Calculated properties

Compound, Space group, Method, Result
D8₈ Mn5Si3, -, r2SCAN meta-GGA, "E(lowest collinear) − E(noncollinear) 0.0 meV per magnetic atom; noncollinear stabilization energy with the crystal structure held fixed 0.0 meV per magnetic atom; noncoplanar stabilization energy relative to the most stable coplanar or collinear spin configuration 0.0 meV per magnetic atom; E(trial's own order) − E(lowest order found, collinear or not) 0.0 meV per magnetic atom; net moment per magnetic atom from an unconstrained noncollinear calculation 2.80 μB; net magnetization μ₀M with unconstrained spin directions 1.62 T"
pyrochlore iridate Y2Ir2O7, -, r2SCAN meta-GGA, "E(lowest collinear) − E(noncollinear) 0.0 meV per magnetic atom; noncollinear stabilization energy with the crystal structure held fixed 0.0 meV per magnetic atom; noncoplanar stabilization energy relative to the most stable coplanar or collinear spin configuration 0.0 meV per magnetic atom; E(trial's own order) − E(lowest order found, collinear or not) 0.0 meV per magnetic atom; net moment per magnetic atom from an unconstrained noncollinear calculation 1.00 μB; net magnetization μ₀M with unconstrained spin directions 0.18 T"
FeIr7, Fm-3m, r2SCAN meta-GGA, "E(lowest collinear) − E(noncollinear) 0.0 meV per magnetic atom; noncollinear stabilization energy with the crystal structure held fixed 10.3 meV per magnetic atom; noncoplanar stabilization energy relative to the most stable coplanar or collinear spin configuration 0.0 meV per magnetic atom; E(trial's own order) − E(lowest order found, collinear or not) 17.5 meV per magnetic atom; net moment per magnetic atom from an unconstrained noncollinear calculation 0.00 μB; net magnetization μ₀M with unconstrained spin directions 0.00 T"
Ni2GeO4 (nickel orthogermanate), Fd-3m, r²SCAN+U, "E(lowest collinear) − E(noncollinear) 0.6 meV per magnetic atom; noncollinear stabilization energy with the crystal structure held fixed 0.6 meV per magnetic atom; noncoplanar stabilization energy relative to the most stable coplanar or collinear spin configuration 0.0 meV per magnetic atom; E(trial's own order) − E(lowest order found, collinear or not) 1.2 meV per magnetic atom; angle between moments on the nearest non-collinearly aligned neighbours 45 °; net moment per magnetic atom from an unconstrained noncollinear calculation 0.00 μB"